Calculated properties

GGA-PBEsol run on PbInFeF6 (P3m1) finished: magnetization M = 0.56 μB/atom
r²SCAN run on Mn2FePb (P4/mmm) finished: magnetization M = 2.61 μB/atom
AM05 run on Ir2Cu2Ni (R-3m), constrained to the Ir2Cu2Pd lattice finished: magnetization M = 0.05 μB/atom
r²SCAN run on MnCo2Al (Fm-3m), -1.2% biaxial strain in the (111) plane finished: magnetization M = 1.03 μB/atom; vs experiment: unstrained MnCo2Al (Fm-3m): saturation moment per atom = 1.01 μB (bulk)
PBEsol+SOC run on Na3MnH6 (R-3), (11-20) plane strained biaxially by -3.6%, remaining dimensions unchanged finished: magnetization M = 0.20 μB/atom
TM run on TlCoCl3 (P6_3/mmc), biaxially strained by -2.4% in the (10-10) plane finished: magnetization M = 0.57 μB/atom
r²SCAN run on RbVI6 (C2/m) (remark: doubtful: it relaxed to a cell whose proportions differ from the given one's by over 8%) finished: magnetization M = 0.28 μB/atom
BLYP run on MnVCo6Ga4 (C2/m) finished: magnetization M = 0.52 μB/atom